First-principles data

(100)-oriented orthorhombic dinickel germanide surface, spin-restricted / r2SCAN / E_surf 1.4 J/m^2
LiSrBr3 [Pnma] / an estimate of Eu²⁺'s light (r2SCAN+U ΔSCF and a learned potential's force constants, scaled to measurement) / estimated photon energy of the 5d–4f luminescence of divalent europium 3.01 eV
c-BN with 10^19.1 cm⁻³ of Be incorporated during growth at 1700 °C and anion share 1 / r2SCAN / log₁₀ of the free-hole density nh in cm⁻³ 18.45 / thermal ionisation energy of the acceptor 0.174 eV / dopant chemical potential relative to saturation -0.548 eV
(001)-oriented Sr2Pd2Tl surface [Immm] / r2SCAN / E_surf 0.6 J/m^2
SrSiN2 [P21/c], neutral nitrogen vacancy defect (Vac(N)), in the nitrogen-rich limit / r2SCAN / defect formation energy 4.7 eV
F on the Si face of 3C-SiC(111) / r2SCAN / ionization energy I 8.54 eV
Fe Σ5(310) boundary decorated with two B atoms / spin-polarised PBE / solute segregation energy -2.70 eV per solute / grain boundary embrittling potency -1.12 eV per solute / segregation energy of the most weakly bound solute -2.68 eV / grain-boundary expansion eGB 0.520 angstrom
SrSeCl [C2/m] / vdW-DF-cx / V/N 26 A^3/atom